Computed values

Compound & Symmetry & Functional & Result \\
\hline
triclinic Co$_{2}$Pd$_{2}$Pt$_{5}$ & P-1, no. 2 & r²SCAN & mean Bader charge (Co) 0.69 e; mean Bader charge (Pd) 0.02 e; mean Bader charge (Pt) -0.28 e \\
tetragonal VW$_{8}$ & I4/mmm, no. 139 & r²SCAN & mean Bader charge (V) 0.86 e; mean Bader charge (W) -0.11 e \\
Sc4P3Te & P63/mmc & r²SCAN & mean Bader charge (Sc) 1.67 e; mean Bader charge (P) -1.81 e; mean Bader charge (Te) -1.26 e \\
orthorhombic Sc$_{3}$MoC$_{3}$ & Cmcm, no. 63 & r²SCAN & mean Bader charge (Sc) 1.71 e; mean Bader charge (Mo) 0.59 e; mean Bader charge (C) -1.91 e \\